Simulation summary

transition-state theory with Eckart tunneling on PBE0-D3(BJ)//ωB97X-D3(BJ) run on vapor-phase oxidative addition reaction between Ir(acac)(CO)2 and HBr yielding IrH(acac)Br(CO)2, acac: acetylacetonate (remark: the same calculation in ωB97M-V missed its lab check on rates; may be far slower at low pressure) finished: log₁₀ of the second-order rate constant (cm³ molecule⁻¹ s⁻¹) in the infinite-pressure limit at 100 °C = -19.3, log₁₀ of the second-order rate constant (cm³ molecule⁻¹ s⁻¹) in the infinite-pressure limit at 200 °C = -18.0, log₁₀ of the second-order rate constant (cm³ molecule⁻¹ s⁻¹) in the infinite-pressure limit at 300 °C = -17.2, log₁₀ of the second-order rate constant (cm³ molecule⁻¹ s⁻¹) in the infinite-pressure limit at 400 °C = -16.6
transition-state theory with Eckart tunneling on ωB97M-V//ωB97X-D3(BJ) run on gas-phase protolysis SiH(N(CH3)2)3 + PH3 → CH3N(CH3)Si(N(CH3)2)(PH2)N(CH3)CH3 + H2 (remark: this method missed its lab check on rates) finished: log₁₀ of the second-order rate constant (cm³ molecule⁻¹ s⁻¹) in the infinite-pressure limit at 100 °C = -49.1, log₁₀ of the second-order rate constant (cm³ molecule⁻¹ s⁻¹) in the infinite-pressure limit at 200 °C = -41.8, log₁₀ of the second-order rate constant (cm³ molecule⁻¹ s⁻¹) in the infinite-pressure limit at 300 °C = -36.9, log₁₀ of the second-order rate constant (cm³ molecule⁻¹ s⁻¹) in the infinite-pressure limit at 400 °C = -33.5
transition-state theory with Eckart tunneling on PBE0-D3(BJ)//ωB97X-D3(BJ) run on gas-phase protolysis SiH(N(CH3)2)3 + HBr → SiBr(N(CH3)2)3 + H2 (remark: the same calculation in ωB97M-V missed its lab check on rates) finished: log₁₀ of the second-order rate constant (cm³ molecule⁻¹ s⁻¹) in the infinite-pressure limit at 100 °C = -25.9, log₁₀ of the second-order rate constant (cm³ molecule⁻¹ s⁻¹) in the infinite-pressure limit at 200 °C = -23.2, log₁₀ of the second-order rate constant (cm³ molecule⁻¹ s⁻¹) in the infinite-pressure limit at 300 °C = -21.4, log₁₀ of the second-order rate constant (cm³ molecule⁻¹ s⁻¹) in the infinite-pressure limit at 400 °C = -20.1
transition-state theory with Eckart tunneling on PBE0-D3(BJ)//ωB97X-D3(BJ) run on gas-phase ligand exchange between Ti(CH3)I3 and Al(CH3)3 to form Ti(CH3)2I2 and Al(CH3)2I (remark: not checked against measurements; a lower saddle may exist; overstated, as the saddle lies below the reactants) finished: log₁₀ of the second-order rate constant (cm³ molecule⁻¹ s⁻¹) in the infinite-pressure limit at 100 °C = -14.0, log₁₀ of the second-order rate constant (cm³ molecule⁻¹ s⁻¹) in the infinite-pressure limit at 200 °C = -14.2, log₁₀ of the second-order rate constant (cm³ molecule⁻¹ s⁻¹) in the infinite-pressure limit at 300 °C = -14.3, log₁₀ of the second-order rate constant (cm³ molecule⁻¹ s⁻¹) in the infinite-pressure limit at 400 °C = -14.4